DFT results

Q: What does DFT (r2SCAN) give for the Cu-Au-Ga compound Cu3Au3Ga2 (space group #155)?
A: The mean Bader charge on copper atoms is 0.19 e, the mean Bader charge on gold atoms is -0.57 e and the mean Bader charge on gallium atoms is 0.56 e.

Task: estimate the DFT (r2SCAN) result for erbium tungsten oxide (Er2WO6) (space group #13).
Answer: mean Bader charge on erbium atoms 2.25 e, mean Bader charge on tungsten atoms 3.13 e and mean Bader charge on oxygen atoms -1.27 e

Task: estimate the DFT (r2SCAN) result for the La-Ir-Pd-Sn compound LaIrPdSn2 (space group #129).
Answer: mean Bader charge on lanthanum atoms 1.63 e, mean Bader charge on iridium atoms -1.56 e, mean Bader charge on palladium atoms -0.77 e and mean Bader charge on tin atoms 0.35 e

Q: What does DFT (r2SCAN) give for ZnS2 (space group Pa-3)?
A: The mean Bader charge on zinc atoms is 1.02 e and the mean Bader charge on sulfur atoms is -0.51 e.

Task: estimate the DFT (r2SCAN) result for the Ba-Y-Pt-Zn compound BaYPt2Zn2 (space group #164).
Answer: mean Bader charge on barium atoms 1.29 e, mean Bader charge on yttrium atoms 1.77 e, mean Bader charge on platinum atoms -1.54 e and mean Bader charge on zinc atoms 0.01 e

Q: What does DFT (r2SCAN) give for the Fe-Pt-Al compound FePt3Al (space group #15)?
A: The mean Bader charge on iron atoms is 0.90 e, the mean Bader charge on platinum atoms is -1.02 e and the mean Bader charge on aluminum atoms is 2.16 e.

Q: What does DFT (r2SCAN) give for the Sc-Ru-Ga compound Sc2RuGa3 (space group #194)?
A: The mean Bader charge on scandium atoms is 1.48 e, the mean Bader charge on ruthenium atoms is -1.43 e and the mean Bader charge on gallium atoms is -0.51 e.

Task: estimate the DFT (r2SCAN) result for hafnium nickel silicide (Hf3Ni2Si3) (space group #63).
Answer: mean Bader charge on hafnium atoms 1.47 e, mean Bader charge on nickel atoms -0.83 e and mean Bader charge on silicon atoms -0.91 e